Simulation summary

compound & symmetry & system & functional & remark & result \\
\hline
CaCuO2 & Cmmm & neutral O vacancy, site 4h at 0.25 0 0.5, O-rich & r2SCAN meta-GGA & Another defect let the crystal relax to a form that is 9 meV per atom lower, so the crystal is unstable at 0 K, and these numbers are for the undistorted form & defect formation energy 2.58 eV \\
PrHo$_3$S$_6$ & P2$_1$/m, monoclinic & manganese substituting for holmium (MnHo), on the 2e position, fractional coordinates 0.16, 0.25, 0.59 & HSE06 hybrid DFT & 4f levels left out & transition level above valence band (+1/0) 0.11 eV; transition level below conduction band (+1/0) 1.68 eV; transition level above valence band (0/-1) 0.24 eV; transition level below conduction band (0/-1) 1.55 eV \\
Ba2SrSeO6 & Fm-3m & F on O's site, in the growth that favours it most & r2SCAN with HSE06 band edges & - & formation energy with Fermi level at valence band top (charge +1) -0.78 eV; formation energy with Fermi level at valence band top (charge 0) 2.20 eV; formation energy with Fermi level at valence band top (charge -1) 5.31 eV \\
RbOH·H$_2$O & Cmc2$_1$, orthorhombic & vacancy on the oxygen sublattice (VO), Wyckoff site 4a, x = 0, y = 0.47, z = 0.1 & DD-RSH-CAM & further charges may be stable & transition level above valence band (+2/0) 5.39 eV; transition level below conduction band (+2/0) 3.79 eV \\